Computed values

vdW-DF-cx predicts that MgSc4C2S (P-6m2) has a density of states within about 0.2 eV of the Fermi level of 0.550 states/eV per atom.

DFT (LDA) predicts that SnGe3S2Se2 (R3m) (-1% biaxial strain in the (0001) plane) has an energy relative to the unstrained cell of 1.412 meV/atom and a mean in-plane stress, positive in tension of -1.055 GPa.

DFT-PBEsol predicts that Ge1 Hf1 Mn2 N4 (Cm) (remark: not the ground state) has a density of states within about 0.2 eV of the Fermi level of 0.198 states/eV per atom, a spin polarisation near the Fermi level of 69.59 % and a largest spin moment on one atom of 3.874 μB.

DFT-PBEsol gives Al1 V1 W1 (P3m1) an elastic Debye temperature of 410.1 K.

DFT-PBEsol predicts that In12 Mn1 (Im-3) (remark: without LO-TO splitting) has a top optical phonon of 122 cm⁻¹.

PET-OMAD-S (machine-learned potential) gives Cd1 Mg1 S1 Se1 (P3m1) a volume of 25.4 Å³ per atom.

MS-PBEl gives Ba1 Bi2 Hf1 (R-3m) (-1% biaxial strain in the (0001) plane) a density of states within about 0.2 eV of the Fermi level of 0.242 states/eV per atom, a mean Fermi velocity of 6.101 10⁵ m/s, an energy relative to the unstrained cell of 1.535 meV/atom and a mean in-plane stress, positive in tension of -0.627 GPa.

PET-MAD-S 1.6 (machine-learned potential) predicts that S1 Se1 Te2 Zn4 (P-42m) has an elastic constant C44 of 36.20 GPa, a Poisson's ratio (Hill average) of 0.289, a longitudinal speed of sound in a polycrystal of 4.161 km/s, a transverse speed of sound in a polycrystal of 2.267 km/s and an elastic Debye temperature of 258.6 K.

hybrid DFT (HSE06) gives Ir1 Pt2 Si3 (P4/mmm) a density of states within about 0.2 eV of the Fermi level of 0.336 states/eV per atom.

SevenNet-0 (machine-learned potential) predicts that Ru7 Ti1 (P-6m2) has a volume of 14.3 Å³ per atom.

AM05 predicts that In1 Ni3 (Pm-3m) has a net moment of 0.18 μB per atom.

DFT-PBEsol predicts that Br2 H4 Mo1 Rb2 (I4/mmm) has an energy of formation of -0.30 eV per atom.